DFT results

r2SCAN run on Ga2PtGd (space group Cmcm) finished: modulus of elasticity in shear = 56 GPa, Young's modulus E = 144 GPa
r2SCAN+rVV10 run on Ga2MgGeN4 (space group Pmn2_1) finished: modulus of elasticity in shear = 101 GPa, Young's modulus E = 257 GPa
r2SCAN+rVV10 run on InIrBa3 (space group P2_1/c) finished: modulus of elasticity in shear = 10 GPa, Young's modulus E = 27 GPa
r2SCAN run on Th5PSe4 (space group C2/m) finished: modulus of elasticity in shear = 34 GPa, Young's modulus E = 91 GPa
r2SCAN run on CaInCrS4 (space group Imma) finished: modulus of elasticity in shear = 15 GPa, Young's modulus E = 42 GPa
r2SCAN run on CaSb2Te4 (space group R-3m) finished: modulus of elasticity in shear = 15 GPa, Young's modulus E = 37 GPa
r2SCAN run on Y2Te3 (space group Fddd) finished: modulus of elasticity in shear = 22 GPa, Young's modulus E = 54 GPa
r2SCAN run on ZnNbTi2 (space group I4/mmm) finished: modulus of elasticity in shear = 52 GPa, Young's modulus E = 136 GPa
r2SCAN run on Ta2BaRb2O7 (space group I4/mmm) finished: modulus of elasticity in shear = 52 GPa, Young's modulus E = 133 GPa
r2SCAN run on Ga4LaCa2 (space group Immm) finished: modulus of elasticity in shear = 37 GPa, Young's modulus E = 89 GPa
r2SCAN run on OsMo2B2 (space group P4/mbm) finished: modulus of elasticity in shear = 145 GPa, Young's modulus E = 380 GPa
r2SCAN+rVV10 run on Bi3CeS6 (space group P2_1/m) finished: modulus of elasticity in shear = 20 GPa, Young's modulus E = 53 GPa